First-principles data

otherwise clean GaN(101̄0) surface, reaction H* + H* → H2(g) (recombinative desorption) at two bonded surface atoms (In-H and N-H), 1.32 nm² cell; r2SCAN+rVV10; zero-point correction to the reaction energy (to the separated products) -0.21 eV
ZrSi2 (space group Cmcm), C49 structure, axes c < a < b, in tension along [010], other stresses relaxed; DFT-r2SCAN; transverse strain (along [100], at 15% tensile strain) -3.0 %; transverse strain (along [100], at 17.5% tensile strain) -3.5 %; transverse strain (along [100], at 20% tensile strain) -3.9 %; transverse strain (along [100], at 22.5% tensile strain) -4.6 %
near-interfacial O_i defect in an a-HfO₂/a-In₃GaZn₂O₈ stack, 5.1 Å into the amorphous HfO2 from interface 1, bonded to 3 Hf + 1 O at charge +2, bonded to 3 Hf at charge -2, Fermi level at the VBM of amorphous In3GaZn2O8, against O2 molecules; DFT-HSE06 (remark: one site in one model; includes a wider rearrangement of the stack; the defect moves or rebonds away from this site; not checked against measurements); formation energy (charge -2) 3.01 eV
Ir(111) surface with a 1/4 ML (2×2) oxygen overlayer in fcc hollow sites, Si atom (in C4H11NSi; bonded to H and N, and to O and Ir of the surface) of reacted SiH3(NEt2) (split into C4H11NSi (on Ir and O), OH (with O from the slab, with no bond to the surface) and H (on Ir)), coverage 0.98 per nm²; r2SCAN ΔSCF on r2SCAN+rVV10 geometries (remark: not checked against measurements; other products may be lower); core-level Si 2p3/2 binding-energy shift (relative to Si bonded to 3 H and N in gaseous SiH3(NEt2), after adding the adsorbate-free surface's work function) -0.68 eV; initial-state part of the Si 2p3/2 shift (relative to Si bonded to 3 H and N in gaseous SiH3(NEt2), after adding the adsorbate-free surface's work function) 1.97 eV; final-state (screening) part of the Si 2p3/2 shift (relative to Si bonded to 3 H and N in gaseous SiH3(NEt2), after adding the adsorbate-free surface's work function) -2.65 eV
shorted capacitor of wurtzite Al0.67Sc0.33N (0001) on Pt(111) and under Hf-ended HfN(111), 8 cation planes thick, ordered alloy with zigzag chains of the rarer cation, fcc Pt and rock-salt HfN strained to fit the film, abrupt single-domain model; RPBE on r2SCAN+rVV10 geometries (remark: not checked against measurements; a band edge may be pinned at the Fermi level; such voltages were far off in lab checks, mostly with the wrong sign); built-in voltage (top electron barrier minus bottom, at zero displacement field) -1.22 V
amorphous Si₂₈B₂₄N₅₄C₈H₁₀ cell representing SiBCN with 8 at.% H, reaction B-N + CH3OH → B-OCH3 + H-N of one molecule with one B-N bond, at one 1.43 Å bond picked as typical, with the attacked B bonded to 2 N and 1 C, and the leaving N to 2 B and 1 Si at angles of 107° and 120° to the bond; r2SCAN+rVV10 (remark: the glass is a bond-switching model; other bonds change too; this glass's gap and easiest reactions may be those of defects; the attacked bond doesn't fully break); zero-point correction to the reaction energy (from the free gas and the empty glass) 0.14 eV
CH₃C(CH₂)CH₃* → CH₃C(CH₂)CH₂* + H* on the Al-terminated Ni₂Al₃(101̄1) surface; r2SCAN+rVV10//rev-vdW-DF2 (remark: not checked against measurements); reaction energy (each species adsorbed separately) -0.09 eV
wurtzite GaN (space group P63mc), Ca on Ga's site next to interstitial F, charge -1, spin 1/2, about C1 symmetry, nucleus: Ca with 1 F at 2.19 Å and 4 N at 2.22 to 2.40 Å, part of the defect, 2.4 Å from the atom with the most spin; DFT-HSE06 (remark: the isotropic part lacks core polarization); isotropic ⁴³Ca hyperfine coupling a -8.68 MHz; axial ⁴³Ca hyperfine coupling b (A∥ = a + 2b) -3.94 MHz
B diffusion along the Σ7 (21-30)[0001] symmetric tilt grain boundary in hcp Ru; DFT-r2SCAN (remark: this method missed its lab check); segregation energy from its most stable site in bulk Ru (negative if bound) -1.95 eV
pristine NiAl(110), ordered monolayer of the thiol C6HF5S (R-SH → RS* + ½ H2, R = pentafluorophenyl), 2.89 molecules per nm², 1 per cell; r2SCAN+rVV10 on rev-vdW-DF2 geometries (remark: not checked against measurements); reaction energy per molecule (from the uncoated surface and the gas, negative if favourable) -1.56 eV; work function of the uncoated surface 4.87 eV
gas-phase silyl group transfer between ScBr₃ and Si₂Cl₆ producing Sc(SiCl₃)Br₂ and SiBrCl₃; ωB97X-D3(BJ) (remark: an atom bridges the metal and another atom in the product); Sc-Si distance (new bond in the first product) 2.61 Å; Sc-Si Mayer bond order (new bond in the first product) 0.71; Hirshfeld charge on the Sc in the first product 0.43 e
second intermediate species formed as H₃PO₄ splits the aluminum–arsenic bond of Al(OH)₂(H₂O)-AsH₂ (a cluster mimicking AlAs) in aqueous solution, 3 further explicit waters, etchant at 1 mol/L, a path on which the metal first binds the new group; at this point: with the bond whole and a new group other than water on the metal; ωB97M-V/SMD//B3LYP-D4; Al-As Wiberg bond order (bond to the leaving group) 0.72; intrinsic atomic orbital charge on the central Al 1.25 e; intrinsic atomic orbital charge on the leaving As -0.36 e